First-principles data

α-quartz silica, Tc_Si, charge +2, spin 1/2, about C2 symmetry, nucleus: O with 2 Si at 1.58 to 1.62 Å, 3.91 Å from the atom with the most spin, mean of 2 alike
functional: HSE06 hybrid DFT
¹⁷O principal hyperfine coupling constant (smallest in magnitude): 0.00 MHz
¹⁷O principal hyperfine coupling constant (middle by magnitude): 0.14 MHz
largest-magnitude principal value of the ¹⁷O hyperfine tensor: -1.53 MHz
core correction A1c to the ¹⁷O Fermi-contact hyperfine coupling: 0.23 MHz